{"compound": "ζ′-Au5Sn", "system": "Ca(Au) (next to 10 Au and 2 Sn), 1/20 substitution", "method": "DFT-HSE06", "remark": "doubtful: it includes the strain energy of another functional's geometry", "energy of substitution [eV]": -1.57}
{"compound": "Zr3Au2Zn4", "system": "(001) thin film, thickness ≈ 14 Å, indexed as {10-11} in the underlying hexagonal cell, Cu substituted for the outermost Zn", "method": "HSE12s", "calculated Eg [eV]": 0.00}